First-principles data

HSE gives the (112̄0) face of magnesium hexafluorostannate (MgSnF₆) (space group R3̄, no. 148) (8.0 Å film) a computed energy band gap of 7.15 eV.

r²SCAN predicts that RuSiTa(010) surface (space group P2₁/m, no. 11) (7.4 Å film) has a work function Φ of 4.53 eV.

rVV10 predicts that a neutral S vacancy (next to 3 Mo) in WMo3S2Te6 (space group Cm) (24-atom cell) has a computed ε(lowest unoccupied) − ε(highest occupied) of 0.000 eV.

GGA-PBEsol predicts that Ti substituting for Zr in Zr2PtSi2 (space group C2/m) (1 in 14) (remark: doubtful: it relaxed to a cell whose proportions differ from the given one's by over 8%) has a near-Fermi-level density of states (DOS, window half-width ≈ 0.4 eV) of 0.556 states/eV per atom.

r²SCAN+rVV10 gives a tin substitutional on palladium in 1T-palladium diselenide (1 in 9) a lattice constant a of 3.760 Å, a unit-cell parameter c of 5.042 Å, a mean distance between the dopant and its 6 nearest neighbours of 2.659 Å and a change in average atomic volume of 3.237 %.

HSEsol predicts that a neutral P vacancy (site 1 of 4) in P (space group Amm2) (24-atom cell) (remark: doubtful: the moment doesn't fit the electron count, so bands are partly filled on this k-mesh) has a computed largest energy gap near the Fermi level of 1.578 eV, a computed ε(lowest unoccupied) − ε(highest occupied) of 0.000 eV, a total spin magnetic moment of the cell of 0.749 Bohr magnetons and a maximum local spin moment of 0.069 Bohr magnetons. As measured, undoped P (A17, Cmce) has a band gap of 0.3 eV.

r²SCAN gives a neutral vacancy on the antimony sublattice in SbTeY₂ (space group R3̄m, no. 166) (28-atom cell) an average outward relaxation of the first-neighbor shell around the defect of -0.006 Å and a maximum host-atom displacement of 0.033 Å.

r²SCAN predicts that CaZr2Zn6 (space group P6/mmm) has a near-Fermi-level density of states (DOS, window half-width ≈ 0.4 eV) of 0.623 states/eV per atom.

mBEEF predicts that Ag₂BaCaF₂STe (space group Imm2, no. 44) (remark: doubtful: it includes the strain energy of another functional's geometry) has an energy relative to the composition-weighted average of BaCaAg₂Te₂F₂ and BaCaAg₂S₂F₂ in their P4mm forms of 19.45 meV/atom.

r²SCAN predicts that HfO₆ScTa(100) surface (space group P4₂nm, no. 102) (9.6 Å film) has a surface formation energy of 1.34 J/m².

rev-vdW-DF2 predicts that the (110) surface of PtAg5 (space group P4/mmm) (8.0 Å film) has a work function Φ of 4.74 eV.

PET-MAD-S 1.6 (machine-learned potential) gives Au₄BaPd₂(100) surface (space group I4/mmm, no. 139) (10.5 Å film) a surface formation energy of 0.83 J/m².

GGA-PBEsol predicts that a sulfur substitutional on carbon in CCo₃Ga (space group Pm3̄m, no. 221) (1 in 7) has a near-Fermi-level density of states (DOS, window half-width ≈ 0.4 eV) of 0.855 states/eV per atom.

SevenNet-l3i5 (machine-learned potential) predicts that Ag₂Ga₂SSe₃ (space group C2, no. 5) has a mean atomic volume of 24.9 Å^3/atom.

HSE12s predicts that a slab cut parallel to the (0001) plane of Ni₂Sn₃ (about 12 Å thick, with Ge for the outermost Sn) (remark: doubtful) has a near-Fermi-level density of states (DOS, window half-width ≈ 0.2 eV) of 0.401 states/eV per atom.

EAM (force field) gives Ta₄W₅ (space group I4/mmm, no. 139) a mean atomic volume of 16.7 Å^3/atom.